DFT results

formula; space group; theory; lowest plasmon energy for the most conductive or the average polarisation [eV]
AuGa4; Ccce, No. 68; r2SCAN, for the best-conducting or the mean polarisation; 13.40